{"compound": "cubic Dy2O3", "system": "palladium-on-dysprosium substitution, Wyckoff 8a site, 6-fold coordinated by O, mean neighbour distance 2.28 Å", "method": "HSE06", "remark": "a charge may not be stable; the carriers may be the host's own; a further charge may be stable", "highest stable charge state [e]": 3}
{"compound": "cubic Y2O3", "system": "pair made of a nitrogen-on-oxygen substitution and a germanium-on-yttrium substitution, defect charge 0, Y site with CN = 6, host d(Y–O) = 2.25–2.33 Å", "method": "r²SCAN", "Bader charge on a single O atom at 2.3 Å from the defect centre [e]": -1.42, "Bader charge on a single O atom at 2.4 Å from the defect centre [e]": -1.42, "Bader charge on a single O atom at 2.5 Å from the defect centre [e]": -1.40, "average partial charge from Bader analysis of 2 oxygen atoms 2.8 Å away from the defect center [e]": -1.43, "average partial charge from Bader analysis of 2 yttrium atoms 2.9 Å away from the defect center [e]": 2.19, "Bader charge on a single Y atom at 3.1 Å from the defect centre [e]": 2.18}
{"compound": "phosphorus in place of silicon close to where SiO2 meets the polar surfaces of the 4H polytype of SiC", "system": "within the 4H-SiC layer, 1.4 Å from its C-polar (000-1) face adjoining SiO2 at interface 2, site bonded to 4 C", "method": "r²SCAN", "remark": "one site in one model; shallow levels aren't counted", "charge state stable throughout the bandgap of 4H-SiC [e]": 1}
{"compound": "antiparallel bilayer of Bi2SeTe2 sliding from AbCaB CbAcB to AbCaB AcBaC stacking", "system": "stacking notation starts at the bottom, capitals mark anions", "method": "LDA", "remark": "not checked against measurements", "shear-type domain boundary energy (Frenkel-Kontorova) [eV/nm]": 0.989, "tensile DW energy (FK model) [eV/nm]": 1.622, "tensile soliton width (Frenkel-Kontorova model) [nm]": 4.93}
{"compound": "amorphous GaZnO_x (Ga/Zn = 1/2)", "system": "O atom (bonded to 2 Ga and 1 Zn; 3.38 Å from the defect) at an O vacancy holding two H (charge +2; as one H on metal and a hydroxyl; the missing O was bonded to 1 Ga and 3 Zn; nearest metals Zn at 1.7 Å, Zn at 2.0 Å, Zn at 2.9 Å, Ga at 3.0 Å and Zn at 3.1 Å)", "method": "r²SCAN", "remark": "not checked against measurements; a learned potential made the glass; includes a lasting rearrangement of the glass; without the cell's charged background, about 0.2 eV higher per unit of positive charge; with the core hole its sign may differ", "initial-state ΔBE(O 1s) vs. the O mean in the defect-free film [eV]": -0.09, "O 1s binding energy shift without final-state effects, relative to the same atom in the absence of the defect [eV]": -0.19}
{"compound": "SiH2(NHtBu)2 adsorbed on Si(111), with one Cl on each top Si atom", "system": "adsorbed as the whole molecule, 0.65 per square nanometre", "method": "ωB97M-V//r2SCAN+rVV10", "remark": "not checked against measurements", "Ead (negative values indicate attraction to the surface) [eV]": -0.59}
{"compound": "amorphous multicomponent oxide with In, Ga and Zn cations in a mole ratio of 10:1:1", "system": "O atom (of a hydroxyl; neighbours Zn at 2.02 Å (which has 4 O), In at 2.31 Å (6 O), In at 2.33 Å (6 O); H at 0.968 Å; 0.97 Å from the defect) at an O vacancy holding two H (charge +2; as one H on metal and a hydroxyl; the missing O was bonded to 2 Ga and 1 Zn; nearest metals Ga at 1.8 Å, Zn at 1.9 Å, Ga at 2.8 Å, Ga at 3.2 Å and In at 3.5 Å)", "method": "HSE06 on r2SCAN geometries", "remark": "such values missed their lab check; a learned potential made the glass", "C_Q(¹⁷O) [MHz]": -6.62, "asymmetry parameter η of the electric field gradient tensor": 0.11}
{"compound": "(100)-oriented Si0.5Ge0.5 with a 2×1 surface whose dimer atoms each carry one Cl", "system": "etch step (*Si)SiCl3 + *Ge-Cl → *Si-*Ge + SiCl4(g), where the two that stay were already bonded before the step (SiCl4 leaving, with a neighbour's Cl; once the site has reacted with 2 HCl), starting coordination of the Si site: 3 Cl at 2.04, 2.04, 2.04 Å + 1 Si at 2.38 Å, scissile bond 2.38 Å, A_cell = 1.22 nm²", "method": "transition-state theory on rev-vdW-DF2//r2SCAN+rVV10", "remark": "r2SCAN+rVV10 missed its lab check on barriers; includes the strain of a crowded layer; one random arrangement of the alloy", "log10(k/s⁻¹) for barrier crossing at 25 °C": -6.9, "log10(k/s⁻¹) for barrier crossing at 250 °C": 1.7, "log10(k/s⁻¹) for barrier crossing at 600 °C": 6.4}